Calculated properties

a-InGaZnO4 obtained at a quenching rate of 270 K ps⁻¹, O atom (neighbours Ga at 1.91 Å (which has 5 O), Ga at 1.91 Å (5 O), In at 2.20 Å (5 O); 3.59 Å from the defect) at an O vacancy with one H 3.6 Å away (charge -1; as H on metal; the missing O was bonded to 2 In and 1 Ga; the metals nearest to the vacant site are Zn at 1.5 Å, In at 1.9 Å, Zn at 2.1 Å, Zn at 2.6 Å and Ga at 3.0 Å) by r2SCAN meta-GGA (remark: not checked against measurements; a learned potential made the glass; metals trap two of the electrons, and in HSE06 such forms are almost never as stable as charge +1; includes a lasting rearrangement of the glass; without the cell's charged background, about 0.2 eV higher per unit of positive charge; with the core hole its sign may differ) => initial-state ΔBE(O 1s) vs. the O mean in the defect-free film -0.28 eV, O 1s BE shift (initial state only, same atom, defective minus pristine) -0.56 eV
hydroxylated (001) surface of anatase TiO2, bearing 4.7 terminal OH groups per square nanometre, reaction O-H* + GaMe3 → O-GaMe2* + CH4 (first ligand exchange), 1.28 nm² cell by r2SCAN+rVV10 => product-state bond length of the newly formed Ga–O bond 1.87 angstrom
O interstitial near the amorphous Al2O3/bixbyite In2O3(001) interface, 0.0 Å into the amorphous Al2O3 from interface 2, bonded to 2 Al + 1 O at charge +2, bonded to 4 In at charge -2 by TASK (remark: one site in one model; not converged with the cell's size; the same calculation in HSE06 missed its lab check) => effective Hubbard correlation energy U of the defect at charge +1 0.24 eV
the gas-phase dissociative ionization e⁻ + P(NMe2) → P + NMe2⁺ (rearranged) + 2 e⁻ by PBE0-D3(BJ)//ωB97X-D3(BJ) (remark: not checked against measurements) => reaction threshold energy from thermochemistry at 0 K 8.70 eV
SiC (F-43m), interstitial H at the C core of the 30° Shockley partial, Burgers vector 1/6⟨112⟩, line along ⟨110⟩, glide plane (111), core structure: glide set, with its core atoms paired along the line, one defect per 12.3 Å of line by HSE06 on r2SCAN geometries (remark: the same calculation in r2SCAN missed its lab check in Si; the core shifts or is rebuilt, so it depends on the defects' spacing) => defect–dislocation interaction energy at EF = Eg/2 above the VBM, attraction counted as positive, charge 0 at the core and +1 in bulk 1.96 eV, dislocation binding energy of the defect with charge -1, positive if attractive 2.67 eV
F-covered W(110) (14.2 F nm⁻², added to the bare surface), one impact of a neutral 25 eV Ar atom, incident along the normal, on a line that passes 1.68 Å from F 1.6 Å above the top and 1.37 Å from F 1.3 Å above the top, slab at 0 K, depths below the host's highest atom, negative above it by r2SCAN molecular dynamics (remark: one trajectory, not a mean) => projectile kinetic energy Ek at time 1.2 fs 25.01 eV, projectile kinetic energy Ek at time 7.1 fs 24.84 eV, projectile kinetic energy Ek at time 13 fs 23.64 eV, projectile kinetic energy Ek at time 19.1 fs 19.01 eV, projectile kinetic energy Ek at time 27.1 fs 10.79 eV, projectile kinetic energy Ek at time 38.5 fs 3.54 eV
TiRu (Pm-3m, No. 221), Cd dissolved, rich limits set by the pure elements or spontaneous vacancies, ignoring other compounds by optB86b-vdW on r2SCAN geometries (remark: the same calculation in r2SCAN missed its lab check; may not be converged with the cell's size; this route is in doubt) => equilibrium activation energy for diffusion by the Ti vacancy mechanism, relative to its most stable site (Ru-rich limit) 4.76 eV, Ti-rich equilibrium activation enthalpy of diffusion via V_Ti, with its most stable site as the zero of energy 7.21 eV
Si (Fd-3m, No. 227), Ru interstitial at the 30° Shockley partial dislocation, Burgers vector 1/6⟨112⟩, line along ⟨110⟩, glide plane (111), core structure: glide set, with its core atoms paired along the line, one defect per 15.4 Å of line by r2SCAN meta-GGA (remark: this method missed its lab check) => dislocation binding energy of the defect with charge 0, positive if attractive 0.45 eV, dislocation binding energy of the defect with charge -1, positive if attractive 0.61 eV
amorphous oxide with a metal composition of In:Ga:Zn = 2:1:2, In atom (bonded to 5 O; 3.28 Å from the defect) at interstitial H (charge +1; as a hydroxyl; nearest metals In at 2.6 Å, Zn at 2.7 Å, In at 2.7 Å, Ga at 2.7 Å and In at 3.0 Å) by HSE06 on r2SCAN geometries (remark: such values missed their lab check, which had only other elements; a learned potential made the glass) => ¹¹⁵In NQCC (C_Q) -177 MHz
pristine (-111) facet of m-ZrO2, surface Zr atom (bonded to 6 O, and to C of the adsorbate; 0.9 Å below the adsorbate-free surface's top heavy atom) beside intact adsorbed GaEt3, coverage 0.75 per nm² by PBEsol ΔSCF on r2SCAN+rVV10 geometries (remark: its lab check passed, but had no case like this; less sure for a transition metal in a compound) => XPS chemical shift of Zr 3d5/2 from the substrate component -0.02 eV
the reaction CH3OH* → CH3* + OH* on Ir(211) precovered with 12.8 F per nm², 1.09 nm² cell by RPBE//rev-vdW-DF2 (remark: not checked against measurements; the layer rearranges into a higher form than its reference, and a lower one may exist) => reaction energy E_rxn, non-interacting separate adsorbates 1.69 eV
RhSi (Pnma, No. 62), Br at a vacancy trap on the Si sublattice, Br next to 6 Rh and 4 Si, including the vacancy's formation, Br taken from HBr with release of H2, removed Si referred to the pure element by r2SCAN meta-GGA (remark: not checked against measurements) => energy of solution ΔE_sol (ZPE not included) 3.90 eV, E_sol (with ZPE) 3.90 eV
surface reaction Al(CH3CH(CH2)CH3)2(ads) + RuCl4(ads) → Al(CH3CH(CH2)CH3)2Cl(ads) + RuCl3(ads) on Al/Ru-terminated RuAl(110) by r2SCAN+rVV10//rev-vdW-DF2 (remark: the same calculation in rev-vdW-DF2 missed its lab check; the slab's lower magnetic state isn't used) => activation energy relative to the separately adsorbed reactants 0.81 eV
orthorhombic Hf0.5Zr0.5O2(100) on amorphous SiO2, O vacancy with added H (charge +1; 0.8 Å into the orthorhombic Hf0.5Zr0.5O2 from the interface; nearest its centre are H at 0.0 Å, Zr at 2.0 Å and Hf at 2.0 Å) in a stack by PBEsol on HSE06 geometries (remark: atoms' shifts narrowly missed their lab check; one small model of the interface; the alloy is an ordered stand-in) => defect-induced initial-state O 1s CLS of a single atom at 2.8 Å from the centre of the defect 0.32 eV, initial-state O 1s BE shift due to the defect for the atom with the lower of 2 distinct values 3.0 Å from its center 0.17 eV, mean initial-state O 1s core-electron binding energy shift (ΔCEBE) induced by the defect on 2 atoms lying 3.0 Å from its centre, the higher in value of 2 classes at that radius 0.35 eV, defect-induced initial-state Si 2p CLS of a single atom at 3.0 Å from the centre of the defect 0.30 eV, defect-induced initial-state Si 2p CLS of a single atom at 3.1 Å from the centre of the defect 0.24 eV, defect-induced initial-state O 1s CLS of a single atom at 3.1 Å from the centre of the defect 0.28 eV
a-InGaO (In:Ga = 1:2), O atom (bonded to 1 In and 2 Ga; 2.75 Å from the defect) at interstitial H (charge +1; as a hydroxyl; nearest metals Ga at 2.4 Å, In at 2.6 Å, In at 2.7 Å, In at 3.0 Å and Ga at 3.1 Å) by r2SCAN meta-GGA (remark: such values missed their lab check; a learned potential made the glass) => ¹⁷O quadrupole coupling C_Q (eQV_zz/h) 6.30 MHz, quadrupole asymmetry parameter η 0.11
D1a Ni4W, (001) top surface, current in that plane and perpendicular to [100], single crystal with fully diffuse surfaces by r2SCAN + a Boltzmann size-effect model (remark: not checked against measurements; its bulk resistivity comes from a calculation that missed its lab check) => resistivity at 295 K for a film thickness of 5 nm 51.6 μΩ·cm, resistivity at 295 K for a film thickness of 10 nm 41.8 μΩ·cm, resistivity at 295 K for a film thickness of 20 nm 36.9 μΩ·cm
monoclinic HfO2 (P21/c), Al on Hf's site next to Al on Hf's site, in its lowest form at each charge by r2SCAN meta-GGA (remark: its two charges lie on unlike sites or axes; not checked against measurements) => (2-/0) level relative to the valence band maximum 0.94 eV, pressure coefficient of ε(0/-2) − EV 14 meV/GPa, pressure coefficient of the energy separation from the (0/-2) level up to the CBM -8 meV/GPa
a single Al adatom at an A step (with a square microfacet) of Co(0001) by r2SCAN+rVV10 (remark: this method missed its lab check on barriers) => energy barrier for adatom hops across the upper terrace 0.063 eV, migration barrier along the step bottom, by hopping 0.226 eV, descent saddle-point energy for the hop mechanism, relative to the upper-edge adsorption site 0.683 eV, ΔEES for the hopping mechanism, ETS(descent) − ETS(terrace) 0.601 eV, step-down diffusion barrier via atomic exchange, relative to the upper-edge site 0.381 eV, ΔEES for the exchange mechanism, ETS(descent) − ETS(terrace) 0.300 eV
single W adatom on bare WC(0001), ending in W by RPBE (remark: the same calculation in r2SCAN+rVV10 missed its lab check on barriers) => Ed (hopping, easiest direction) 0.516 eV
a-InZnO (In:Zn = 1:3), Zn atom (neighbours O at 1.91, 2.00, 2.07 and 2.41 Å; H at 1.65 Å; nearest metal Zn at 2.86 Å; 1.65 Å from the defect) at an O vacancy with one H 3.7 Å away (charge -1; as H on metal; the missing O was bonded to 4 Zn; the metals nearest to the vacant site are Zn at 1.3 Å, Zn at 1.7 Å, Zn at 1.7 Å, Zn at 2.8 Å and In at 3.3 Å) by r2SCAN meta-GGA (remark: such values missed their lab check; a learned potential made the glass; it may ionize in a larger cell; metals trap two of the electrons, and in HSE06 such forms are almost never as stable as charge +1; includes a lasting rearrangement of the glass) => QCC C_Q for Zn-67 18.2 MHz, quadrupole asymmetry parameter η 0.57
diamond (C), Si-vacancy complex (Si_C–V_C), charge 0, spin 1, about D3d symmetry, nucleus: C with 4 C at 1.54 to 1.56 Å, 2.49 Å from the atom with the most spin, mean of 6 alike by HSE06 hybrid DFT => principal ¹³C hyperfine coupling constant of smallest magnitude 2.57 MHz, A(¹³C) principal value (second largest in magnitude) 2.60 MHz, ¹³C hyperfine tensor eigenvalue with the largest absolute value 5.90 MHz, core spin-polarisation contribution to the ¹³C Fermi contact term -1.12 MHz
gaseous Bi(OH), name: hydroxobismuth by binary-encounter-Bethe (BEB) theory on G0W0 levels//ωB97X-D3(BJ) (remark: this method missed its lab check) => maximum total electron ionization cross section σ_max 7.17 Å²
h-BN (P63/mmc), Si on B's site next to a vacancy of B, at the measured lattice, charge -1, spin 1/2, about C1 symmetry, nucleus: Si with 4 N at 1.64 to 1.92 Å, part of the defect, 4.01 Å from the atom with the most spin by DD-PBE0 on HSE06 geometries (remark: the isotropic part lacks core polarization) => ²⁹Si a_iso 0.52 MHz, anisotropic HF interaction constant b for ²⁹Si (defined by A∥ = a + 2b) 0.31 MHz
bare Cu2O (111) substrate, surface O atom (bonded to 3 Cu, and to Al of the adsorbate; 0.4 Å below the adsorbate-free surface's top heavy atom) beside reacted AlMe2(OiPr) (split into C4H10AlO (on Cu and O) and CH3 (on O)), coverage 0.81 per nm² by PBEsol ΔSCF on r2SCAN+rVV10 geometries (remark: its lab check passed, but had no case like this; another termination may be more stable; the surface is metastable, as it has a lower form; includes a rearrangement of the slab; other products may be lower) => BE(O 1s) relative to E_vac of the surface prior to adsorption (single-line experimental calibration) 536.06 eV, XPS chemical shift of O 1s from the substrate component 0.05 eV